Simulation summary

O absorbed interstitially beneath the N-terminated (10-11) surface of ε-phase TaN (1.2 O atoms/nm², most stable site 2.15 to 4.3 Å deep) was studied in BEEF-vdW on rescaled rev-vdW-DF2 geometries (remark: the same calculation in rev-vdW-DF2 missed its lab check on pure metals), where its absorption energy (O taken from gaseous H2O minus H2, negative if exothermic) equals 0.28 eV and its energy relative to O on the surface equals 2.53 eV.
Within rev-vdW-DF2, interstitial boron just below the silicon-terminated (011) surface of PtSi (axes b < a < c, 1.3 B atoms/nm², most stable site up to 2.37 Å deep) (remark: this method missed its lab check on pure metals; a host atom moved far off its site) is found to have an absorption energy (B taken from gaseous BH3 minus 3/2 H2, negative if exothermic) of 0.87 eV.
Within RPBE on rescaled rev-vdW-DF2 geometries, O at a subsurface interstitial site of Rh(100) (1.7 O atoms/nm², most stable site 2.15 to 4.3 Å deep) (remark: the same calculation in rev-vdW-DF2 missed its lab check on pure metals) is found to have an absorption energy (O taken from gaseous H2O minus H2, negative if exothermic) of 3.83 eV and an energy relative to O on the surface of 3.17 eV.
interstitial sulfur just below the silicon-terminated (110) surface of Mo3Si (1.5 S atoms/nm², most stable site 2.15 to 4.3 Å deep) was studied in RPBE on rescaled rev-vdW-DF2 geometries (remark: the same calculation in rev-vdW-DF2 missed its lab check on pure metals; metastable, as a structure with a displaced host atom lies over 1 eV lower), where its absorption energy (S taken from gaseous H2S minus H2, negative if exothermic) equals 4.72 eV and its energy relative to S on the surface equals 6.10 eV.
O absorbed interstitially below the TiN(100) surface (1.4 O atoms/nm², most stable site up to 2.15 Å deep) was studied in rev-vdW-DF2 (remark: this method missed its lab check on pure metals; a host atom moved far off its site), where its absorption energy (O taken from gaseous H2O minus H2, negative if exothermic) equals 2.69 eV and its energy relative to O on the surface equals 3.21 eV.
Within RPBE on rescaled rev-vdW-DF2 geometries, interstitial boron just below the silicon-terminated (021) surface of ZrSi2 (axes c < a < b, 1.6 B atoms/nm², most stable site up to 2.58 Å deep) (remark: the same calculation in rev-vdW-DF2 missed its lab check on pure metals; metastable, as a structure with a displaced host atom lies lower) is found to have an absorption energy (B taken from gaseous BH3 minus 3/2 H2, negative if exothermic) of 0.35 eV and an energy relative to B on the surface of 0.88 eV.
subsurface interstitial S under the Si-terminated NbSi2(10-12) surface (1.0 S atoms/nm², most stable site up to 2.15 Å deep) was studied in rev-vdW-DF2 (remark: this method missed its lab check on pure metals; a host atom moved far off its site; metastable, as a structure with a displaced host atom lies over 1 eV lower), where its absorption energy (S taken from gaseous H2S minus H2, negative if exothermic) equals 2.75 eV and its energy relative to S on the surface equals 4.98 eV.
Cl absorbed interstitially beneath the Si-terminated (10-11) surface of hexagonal MoSi2 (1.4 Cl atoms/nm², most stable site up to 2.15 Å deep) was studied in BEEF-vdW on rescaled rev-vdW-DF2 geometries (remark: the same calculation in rev-vdW-DF2 missed its lab check on pure metals; metastable, as a structure with a displaced host atom lies over 1 eV lower), where its absorption energy (Cl taken from gaseous HCl minus ½ H2, negative if exothermic) equals 6.69 eV and its energy relative to Cl on the surface equals 7.83 eV.
Within RPBE on rescaled rev-vdW-DF2 geometries, interstitial P beneath the Si-terminated C49-TiSi2(021) surface (axes a < c < b, 1.2 P atoms/nm², most stable site up to 2.37 Å deep) (remark: the same calculation in rev-vdW-DF2 missed its lab check on pure metals; the real surface would probably be partly covered by its own adatoms; a host atom moved far off its site; metastable, as a structure with a displaced host atom lies over 1 eV lower) is found to have an absorption energy (P taken from gaseous PH3 minus 3/2 H2, negative if exothermic) of 2.80 eV and an energy relative to P on the surface of 3.72 eV.
O at a subsurface interstitial site of Ru(10-11) (1.5 O atoms/nm², most stable site 2.15 to 4.3 Å deep) was studied in rev-vdW-DF2 (remark: this method missed its lab check on pure metals), where its absorption energy (O taken from gaseous H2O minus H2, negative if exothermic) equals 3.37 eV and its energy relative to O on the surface equals 4.05 eV.
Within RPBE on rescaled rev-vdW-DF2 geometries, subsurface interstitial S under the Si/Ti-terminated TiSi(210) surface (axes b < c < a, 1.0 S atoms/nm², most stable site 2.15 to 4.3 Å deep) (remark: the same calculation in rev-vdW-DF2 missed its lab check on pure metals; metastable, as a structure with a displaced host atom lies over 1 eV lower) is found to have an absorption energy (S taken from gaseous H2S minus H2, negative if exothermic) of 2.67 eV and an energy relative to S on the surface of 4.24 eV.
Within RPBE on rescaled rev-vdW-DF2 geometries, subsurface interstitial B under the Al/Co-terminated CoAl(110) surface (1.5 B atoms/nm², most stable site up to 2.15 Å deep) (remark: the same calculation in rev-vdW-DF2 missed its lab check on pure metals; run without spin, though it may be magnetic; a host atom moved far off its site) is found to have an absorption energy (B taken from gaseous BH3 minus 3/2 H2, negative if exothermic) of -0.12 eV and an energy relative to B on the surface of 0.57 eV.
subsurface interstitial H under the Cu(100) surface (1.7 H atoms/nm², most stable site 2.15 to 4.3 Å deep) was studied in rev-vdW-DF2, where its absorption energy (H taken from gaseous ½ H2, negative if exothermic) equals 0.44 eV.
Within r2SCAN+rVV10 on rescaled rev-vdW-DF2 geometries, subsurface Cl_i beneath Si/Ti-terminated Ti5Si3(0001) (2.1 Cl atoms/nm², most stable site up to 2.15 Å deep) (remark: the same calculation in rev-vdW-DF2 missed its lab check on pure metals; the slab may have a lower magnetic state; run without spin, though it may be magnetic) is found to have an absorption energy (Cl taken from gaseous HCl minus ½ H2, negative if exothermic) of -0.62 eV and an energy relative to Cl on the surface of 2.31 eV.
Within r2SCAN+rVV10 on rescaled rev-vdW-DF2 geometries, Si at a subsurface interstitial site of Pt(111) (2.1 Si atoms/nm², most stable site up to 2.15 Å deep) (remark: the same calculation in rev-vdW-DF2 missed its lab check on pure metals; metastable, as a structure with a displaced host atom lies lower) is found to have an absorption energy (Si taken from solid Si, negative if exothermic) of -1.47 eV and an energy relative to Si on the surface of 0.26 eV.
Within RPBE on rescaled rev-vdW-DF2 geometries, subsurface interstitial C under the Mo(100) surface (1.3 C atoms/nm², most stable site 2.15 to 4.3 Å deep) (remark: the same calculation in rev-vdW-DF2 missed its lab check on pure metals) is found to have an absorption energy (C taken from gaseous CH4 minus 2 H2, negative if exothermic) of 2.42 eV and an energy relative to C on the surface of 2.30 eV.
Within RPBE on rescaled rev-vdW-DF2 geometries, subsurface interstitial H under the Al-terminated γ-TiAl(110) surface (indices of the four-atom cell, 1.5 H atoms/nm², most stable site 2.15 to 5 Å deep) (remark: the same calculation in rev-vdW-DF2 missed its lab check on pure metals) is found to have an absorption energy (H taken from gaseous ½ H2, negative if exothermic) of 0.06 eV and an energy relative to H on the surface of 0.43 eV.
Within rev-vdW-DF2, subsurface interstitial F under the Co/Si-terminated CoSi2(110) surface (1.2 F atoms/nm², most stable site up to 2.15 Å deep) (remark: this method missed its lab check on pure metals) is found to have an absorption energy (F taken from gaseous HF minus ½ H2, negative if exothermic) of 2.78 eV and an energy relative to F on the surface of 3.98 eV.
Within BEEF-vdW on rescaled rev-vdW-DF2 geometries, interstitial fluorine just below the scandium-terminated (010) surface of ScSi (axes c < a < b, 1.7 F atoms/nm², most stable site up to 2.15 Å deep) (remark: the same calculation in rev-vdW-DF2 missed its lab check on pure metals; run without spin, though it may be magnetic; metastable, as a structure with a displaced host atom lies lower) is found to have an absorption energy (F taken from gaseous HF minus ½ H2, negative if exothermic) of 1.26 eV and an energy relative to F on the surface of 3.56 eV.